Computed values

With DFT-PBE, we obtain for In2AuCuAg4 (space group Pmm2, No. 25) (in the unit cell of Ag4CuNiIn2) a calculated band gap E_g of 0.00 eV.

With DFT-PBEsol, we obtain for AgAlAs2P2 (space group C2) (at 0.5 GPa) a calculated band gap E_g of 0.88 eV.

Calculations on a two-dimensional structure of PtMoS4 with DFT-r2SCAN yield a calculated band gap E_g of 0.00 eV.

Calculations on ScDyTe2 (space group R-3m, No. 166) with DFT-PBEsol yield a calculated band gap E_g of 0.00 eV.

With GW (G0W0@LDA), we obtain for zinc-blende CdS (space group F-43m, No. 216) a calculated band gap E_g of 1.99 eV. As measured, it has a band gap of 2.4 eV (zincblende, 300 K, direct).

With WC, we obtain for Al4Rh3 (space group Cm, No. 8) a calculated band gap E_g of 0.00 eV.

Calculations on Mg2SiO4 (space group I4/mmm) with DFT-HSE06 yield a calculated band gap E_g of 5.18 eV. Experimentally, Mg2SiO4 (forsterite, Pnma) has an optical gap of 7.5 eV (single crystal, onset of absorption, possibly excitonic, band gap may be higher, optical transmission).

Calculations on GaAl2Sb3 (space group P3m1) with DFT (LDA) yield a calculated band gap E_g of 0.52 eV.